1. FeIrO₄ (Cmmm, #65): r2SCAN+U ΔEf -1.26 eV/atom